Simulation summary

Task: estimate the r²SCAN+rVV10 result for a (10-11)-oriented surface of FeZr6Br12 in R-3.
Answer: ionization energy 3.9 eV